First-principles data

| crystal | space group | case | theory | enthalpy relative to the Pm$\bar{3}$m phase [meV atom⁻¹] |
|---|---|---|---|---|
| cubic HfO$_{3}$Pb | - | at 4 GPa, starting from Pmmm | WC | 0.00 |
| O$_{3}$SnSr | Cmcm, #63 | under 7.5 GPa | PBE | -46.28 |
| Te | Pbam, #55 | under 4 GPa | PET-OMAD-S (machine-learned potential) | -0.93 |